First-principles data

We ran HSE06 on an O atom (bonded to 3 Al at 1.78 to 1.85 Å; 3.2 Å from the defect's centre; 2.7 Å into the amorphous Al2O3 from the interface at the Si face (0001) of 4H-SiC) at an O vacancy (charge +2; 2.9 Å into the amorphous Al2O3 from the interface at the Si face (0001) of 4H-SiC) in a stack of Al<sub>2</sub>O<sub>3</sub> on (0001) 4H-SiC (remark: one small model of the interface; includes a wider rearrangement of the stack; atoms move off their sites) and found that its ground-state IAO charge of O is -0.90 e.
We ran HSE06 on an O atom (bonded to 3 Hf at 2.03 to 2.11 Å; 2.5 Å from the defect's centre; 3.4 Å into the amorphous HfO2 from the interface) at interstitial O (charge -2; 2.8 Å into the amorphous HfO2 from the interface) in a stack of amorphous SiO<sub>2</sub> capped with amorphous HfO<sub>2</sub> (remark: one small model of the interface; includes a wider rearrangement of the stack; atoms move off their sites) and found that its ground-state IAO charge of O is -0.73 e.
We ran HSE06 on an O atom (bonded to 1 H at 1.02 Å and 1 Si at 1.58 Å with an angle of 109°; bonded to the added H; 1.3 Å into the amorphous SiO2 from the interface at the C face (000-1) of 4H-SiC) at interstitial H (charge -1; 0.5 Å into the amorphous SiO2 from the interface at the C face (000-1) of 4H-SiC) in a stack of SiO<sub>2</sub>/4H-SiC structure (polar faces) after nitridation (remark: one small model of the interface; its carriers may lie in a trap of the stack's own; the H stays a proton, with its electrons on the stack's own atoms) and found that its ground-state IAO charge of O is -0.89 e.
When an O atom (bonded to 1 H at 0.97 Å, 1 Ga at 1.83 Å and 1 In at 2.23 Å; bonded to the added H; 2.0 Å into the amorphous InGaZnO4 from the interface) at an O vacancy with added H (charge +3; 2.4 Å into the amorphous InGaZnO4 from the interface) in a stack of amorphous SiO2 on amorphous InGaZnO4 (model 2) is calculated with HSE06 (remark: one small model of the interface; includes a wider rearrangement of the stack; an unsure alignment; atoms move off their sites; the passivant doesn't stay bonded at the defect), the ground-state IAO charge of O is -0.76 e.